First-principles data

At the LDA level, Hg2Zn4S5Se (space group No. 160) shows a directional harmonic mean hole mass ⟨1/mh*⟩⁻¹ of 0.230 m0.
At the PBEsol level, SnSbAsO6 (space group P312) shows a directional harmonic mean hole mass ⟨1/mh*⟩⁻¹ of 0.566 m0, a shear modulus (VRH average) of 47.15 GPa, a modulus of elasticity (Hill average) of 124.0 GPa, a C11 of 243.9 GPa and a C12 of 121.5 GPa.
At the sX-LDA level, Ba2SnPbO6 (space group No. 225) (remark: doubtful) shows a directional harmonic mean hole mass ⟨1/mh*⟩⁻¹ of 0.562 m0.
According to LDA, SrRhO6I (space group No. 149) has a directional harmonic mean hole mass ⟨1/mh*⟩⁻¹ of 3.340 m0.
According to r2SCAN+D3(BJ)-ATM, Sr2Hf3O8 (space group No. 12) has a directional harmonic mean hole mass ⟨1/mh*⟩⁻¹ of 2.610 m0.
At the r2SCAN level, Zn2HfO4 (space group C2/m) shows a directional harmonic mean hole mass ⟨1/mh*⟩⁻¹ of 0.996 m0.
At the r2SCAN level, HfZrRh2As2 (space group No. 160) shows a directional harmonic mean hole mass ⟨1/mh*⟩⁻¹ of 0.298 m0.
At the r2SCAN level, Zn4S2SeTe (space group R3m) shows a directional harmonic mean hole mass ⟨1/mh*⟩⁻¹ of 0.309 m0.
According to HLE16, Mg3ZnSe4 (space group No. 215) has a directional harmonic mean hole mass ⟨1/mh*⟩⁻¹ of 0.688 m0.
According to TM, MoWS6 (space group No. 103) has a directional harmonic mean hole mass ⟨1/mh*⟩⁻¹ of 5.382 m0.
According to PBEsol, La3O4Br (space group No. 123) (remark: doubtful) has a directional harmonic mean hole mass ⟨1/mh*⟩⁻¹ of 1.958 m0.
According to PBEsol, Sn2PbGe3Te6 (space group No. 1) (remark: doubtful: the gap is so narrow that the bands may be inverted) has a directional harmonic mean hole mass ⟨1/mh*⟩⁻¹ of 0.346 m0.
At the LDA level, In2Al2PSb3 (space group No. 115) shows a directional harmonic mean hole mass ⟨1/mh*⟩⁻¹ of 0.113 m0.
At the r2SCAN level, Cd2As3P (space group No. 5) (remark: doubtful) shows a directional harmonic mean hole mass ⟨1/mh*⟩⁻¹ of 0.219 m0.
According to r2SCAN, CdAl4P4Se (space group R3m) has a directional harmonic mean hole mass ⟨1/mh*⟩⁻¹ of 0.471 m0.
At the PBEsol level, B4PAsSb2 (space group No. 38) shows a directional harmonic mean hole mass ⟨1/mh*⟩⁻¹ of 0.233 m0, a shear modulus (VRH average) of 107.2 GPa, a modulus of elasticity (Hill average) of 250.3 GPa, a Poisson's ratio (Voigt–Reuss–Hill average) of 0.168 and an empirically predicted hardness HV of 16.19 GPa.
At the WC level, Mg4SSe2Te (space group No. 25) (remark: doubtful) shows a directional harmonic mean hole mass ⟨1/mh*⟩⁻¹ of 0.685 m0.
At the PBEsol level, In3BP4 (space group No. 25) shows a directional harmonic mean hole mass ⟨1/mh*⟩⁻¹ of 0.142 m0, a shear modulus (VRH average) of 39.29 GPa, a modulus of elasticity (Hill average) of 100.8 GPa, a Poisson's ratio (Voigt–Reuss–Hill average) of 0.283 and a vL (polycrystal) of 5.265 km/s.
According to MS-PBEl, Ba2O2Te (space group C2/m) has a directional harmonic mean hole mass ⟨1/mh*⟩⁻¹ of 0.679 m0.
According to LDA, BaSb2Te4 (space group No. 166) (remark: doubtful: the gap is so narrow that the bands may be inverted) has a directional harmonic mean hole mass ⟨1/mh*⟩⁻¹ of 0.233 m0.
According to LDA, Y2Se3 (space group P21/m) has a directional harmonic mean hole mass ⟨1/mh*⟩⁻¹ of 0.651 m0.
According to PBEsol, ScZrTaO6 (space group P42nm) has a directional harmonic mean hole mass ⟨1/mh*⟩⁻¹ of 2.048 m0, a shear modulus (VRH average) of 96.38 GPa, a modulus of elasticity (Hill average) of 250.7 GPa, a C11 of 260.7 GPa and a C12 of 183.2 GPa.
According to r2SCAN+D4, AgSbO2 (space group No. 15) has a directional harmonic mean hole mass ⟨1/mh*⟩⁻¹ of 1.269 m0.
According to r2SCAN+D3(BJ), ZnHfO3 (space group R-3) (remark: doubtful) has a directional harmonic mean hole mass ⟨1/mh*⟩⁻¹ of 1.574 m0.
According to PBEsol, CsLi2AsBr6 (space group No. 148) has a directional harmonic mean hole mass ⟨1/mh*⟩⁻¹ of 2.120 m0, a shear modulus (VRH average) of 6.93 GPa, a modulus of elasticity (Hill average) of 17.74 GPa, a C11 of 29.80 GPa and a C12 of 8.88 GPa.
According to SCAN, BaSr2Tl3S3Cl3 (space group No. 8) has a directional harmonic mean hole mass ⟨1/mh*⟩⁻¹ of 0.919 m0.
At the MS0 level, cubic SnHfO3 shows a directional harmonic mean hole mass ⟨1/mh*⟩⁻¹ of 0.385 m0 and an energy relative to the R3m phase of 152.1 meV/atom.
According to LDA, AlPS4 (space group No. 82) (remark: doubtful) has a directional harmonic mean hole mass ⟨1/mh*⟩⁻¹ of 0.968 m0.
According to r2SCAN, Ba2HgO3 (space group R-3m) has a directional harmonic mean hole mass ⟨1/mh*⟩⁻¹ of 1.889 m0.
At the rev-vdW-DF2 level, AsSeBr (space group No. 186) shows a directional harmonic mean hole mass ⟨1/mh*⟩⁻¹ of 0.744 m0, a shear modulus (VRH average) of 15.83 GPa, a modulus of elasticity (Hill average) of 39.87 GPa, a C11 of 74.68 GPa and a C12 of 25.19 GPa.
At the r2SCAN+D3(BJ) level, Sc4Se3Te3 (space group No. 8) shows a directional harmonic mean hole mass ⟨1/mh*⟩⁻¹ of 0.358 m0.
According to PBEsol, CsLaPbF6 (space group No. 143) has a directional harmonic mean hole mass ⟨1/mh*⟩⁻¹ of 2.843 m0, a shear modulus (VRH average) of 20.13 GPa, a modulus of elasticity (Hill average) of 53.56 GPa, a C11 of 77.71 GPa and a C12 of 39.87 GPa.